First-principles data

With r²SCAN, we obtain for BrF₃Pb₂ in #12 a NN Pb–F separation of 2.29 Å and a NN Pb–Br separation of 3.27 Å. With r²SCAN, we obtain for F₆GaPdTl in #149 a NN Ga–F separation of 1.90 Å, a NN Pd–F separation of 2.18 Å and a NN Tl–F separation of 2.78 Å.